DFT results

the reaction AlH3* → AlH2* + H* on Rh(111) by optB88-vdW//rev-vdW-DF2 (remark: the same calculation in rev-vdW-DF2 missed its lab check) → activation barrier from the adsorbed reactant 0.05 eV, energy of the transition state relative to the gas-phase reactant -3.54 eV
SiHSiH_ad → 2 SiH_ad on Mo(321) by optB88-vdW//rev-vdW-DF2 (remark: the same calculation in rev-vdW-DF2 missed its lab check) → activation barrier from the adsorbed reactant 0.37 eV
loss of iodine from SiI₃N(C(CH₃)(NCH₃))(CH₃)* to yield SiI₂N(C(CH₃)(NCH₃))(CH₃)* and I* on the Si-terminated (011) facet of IrSi (Miller indices for a unit cell with b < a < c) by RPBE//rev-vdW-DF2 (remark: a lower, chelated state may have been missed; the reactant is unbound in this method, so this means little) → activation barrier from the adsorbed reactant 0.10 eV
SiClCH₃* → CH₃* + SiCl* on Si-terminated PtSi(011) (lattice parameters b < a < c) by rev-vdW-DF2 (remark: this method missed its lab check) → activation barrier from the adsorbed reactant 1.13 eV
the reaction CH3F* → CH3* + F* on Al-terminated RuAl(100) by r2SCAN+rVV10//rev-vdW-DF2 (remark: the same calculation in rev-vdW-DF2 missed its lab check; a structure isn't fully relaxed) → activation barrier from the adsorbed reactant 0.40 eV, energy of the transition state relative to the gas-phase reactant 0.03 eV
CH₂C(NH₂)NH₂* → CH₂C(NH)NH₂* + H* on Ni/Si-terminated NiSi(111) by rev-vdW-DF2 (remark: this method missed its lab check; the surface itself rearranges) → activation barrier from the adsorbed reactant 0.72 eV, energy of the transition state relative to the gas-phase reactant -1.50 eV
the reaction AlH2(CH3CH(CH3)O)* → AlH(CH3CH(CH3)O)* + H* on Al-terminated γ-TiAl(110) by rev-vdW-DF2 (remark: this method missed its lab check; the saddle has no imaginary mode on a rigid slab) → activation barrier from the adsorbed reactant 0.03 eV, energy of the transition state relative to the gas-phase reactant -2.34 eV
the reaction (CH3)3CN* → CH3C(CH2)(CH3)N* + H* on N-terminated ε-TaN(10-11) by rev-vdW-DF2 (remark: this method missed its lab check) → activation barrier from the adsorbed reactant 1.10 eV
Al(CH₃)₂F* dissociation into Al(CH₃)F* and CH₃* on the Al/Ir-terminated IrAl(110) surface by r2SCAN+rVV10//rev-vdW-DF2 (remark: the same calculation in rev-vdW-DF2 missed its lab check) → activation barrier from the adsorbed reactant 0.18 eV, energy of the transition state relative to the gas-phase reactant -2.22 eV
reaction Ru(CH2CHCHCH2)(PhEt)* → Ru(CH2CHCHCH2)* + PhEt* on Ru(0001) precovered with 7.5 NH per nm², 1.59 nm² cell, PhEt: ethylbenzene by RPBE//rev-vdW-DF2 (remark: the saddle is mainly another motion than the bond's breaking; the reactant is unbound in this method, so this means little) → activation barrier from the adsorbed reactant 0.55 eV
SiCl₃N(CH₃)₂(ads) → N(CH₃)₂(ads) + SiCl₃(ads) on Si-terminated t-MoSi₂(112) by optB88-vdW//rev-vdW-DF2 (remark: the same calculation in rev-vdW-DF2 missed its lab check; a lower path, on which other bonds change too, may exist; only an estimate, as no saddle converged) → activation barrier from the adsorbed reactant 1.03 eV, energy of the transition state relative to the gas-phase reactant -0.02 eV
SiBr₃* dissociation to SiBr₂* + Br* over Si-terminated TiSi(210) (lattice constants b < c < a) by optB88-vdW//rev-vdW-DF2 (remark: the same calculation in rev-vdW-DF2 missed its lab check) → activation barrier from the adsorbed reactant 0.06 eV
reaction Hf(HN(CH3)2)N* → HfN* + HN(CH3)2* on Hf/N-terminated HfN(100) by rev-vdW-DF2 (remark: this method missed its lab check; the program warned about an electronic state) → activation barrier from the adsorbed reactant 0.73 eV
bond scission in adsorbed CH₃CH₂CH₂ yielding CH₃CH₂CH* + H* on the Si/Ti-terminated (131) plane of the C54 polymorph of TiSi₂ (Miller indices for a < b < c) by r2SCAN+rVV10//rev-vdW-DF2 (remark: the same calculation in rev-vdW-DF2 missed its lab check) → activation barrier from the adsorbed reactant 0.83 eV
the reaction Ir(CH2CHCHCH2)(Cp)* → Ir(cyclo[CCHCHCHCH])(CH2CHCHCH2)* + H* on Ir(111) by RPBE//rev-vdW-DF2 (remark: the reactant is unbound in this method, so this means little) → activation barrier from the adsorbed reactant 0.64 eV
reaction Al(Me-amd)(CH3)* → Al(Me-amd)* + CH3* on Co(0001), Me-amd: N,N'-dimethylacetamidinate by rev-vdW-DF2 (remark: this method missed its lab check) → activation barrier from the adsorbed reactant 1.48 eV